Calculated properties

Formula & Space group & System & Functional & Remark & net magnetic moment of the simulation cell (spin only) [Bohr magnetons] & Maximum atom-resolved spin moment [Bohr magnetons] \\
\hline
VNbW2O10 & #99 & neutral vanadium-on-W antisite, 28-atom cell & vdW-DF-cx & doubtful: the moment doesn't fit the electron count, so bands are partly filled on this k-mesh & 1.25 & 0.673 \\
Sr5Cu2O8 & I4/mmm & neutral N interstitial, 45-atom cell & DFT-PBEsol & doubtful: the moment doesn't fit the electron count, so bands are partly filled on this k-mesh & 0.747 & 0.270 \\
Rb2AgCoCl6 & #225 & Zn replacing Co (ZnCo), 1 in 4 & r²SCAN+rVV10 & - & 5 & 2.031 \\
In3Ga5Se6S2 & #6 & Si replacing Ga (SiGa) (site 4 of 5), 1 in 10 & HISS & doubtful & 0.500 & 0.044 \\